First-principles data

Q: What does r²SCAN+rVV10 with HSE06 band edges give for Cl on O's site in C16H12K2O6 (P21/c) (site 4e at 0.08 0.66 0.32, in equilibrium with the phases into which the crystal would decompose)?
A: The formation energy with the Fermi level at midgap is 2.81 eV.

Task: estimate the r²SCAN result for Ba2 La1 O6 Ta1 (001) (C2/m) (outermost layer half a layer of La, subsurface O).
Answer: depth of empty surface states below the conduction band minimum 1.72 eV and scalar surface stress ½ Tr f (positive if tensile) 0.7 N/m